{"compound": "hexagonal InN", "system": "Nb-for-In substitution (Nb_In)", "method": "DFT-r2SCAN", "QTAIM charge of the Nb atom with the defect in the +2 charge state [e]": 2.38}